[MoO(C2H4NO2)(OH)2(H2O)] species in an aqueous medium, distorted octahedral, doublet, ligand bound by 1 amine N and 1 carboxyl O; ligand, in any protonation state: glycinate by ωB97M-V/SMD//B3LYP-D4 with no outer waters → Wiberg bond order of the Mo–O(carboxyl) bond 0.44, Wiberg bond order of the Mo–N(amine) bond 0.24, Mo–oxo Wiberg bond index 1.83, smallest Mo–O(hydroxide) Wiberg bond index (WBI) 0.76, greatest Wiberg bond index from Mo to a hydroxido ligand 0.79, WBI(Mo–OH₂) 0.27